Calculations on a surface Ga atom (bonded to 3 O, and to Cl of the adsorbate; 1.1 Å below the adsorbate-free surface's top heavy atom) beside reacted SiHCl3 (split into Cl2HSi (on O and Zn) and Cl (on Ga)) on bare amorphous InGaZnO4 (coverage 0.86 per nm²) with PBEsol ΔSCF on r2SCAN+rVV10 geometries (remark: its lab check passed, but had no case like this; one small patch, and a learned potential made the glass; its calibration, in a metal, may not carry over; other products may be lower) yield a core-level Ga 2p3/2 binding energy (from the vacuum level of the adsorbate-free surface, calibrated to one measured line) of 1123.48 eV.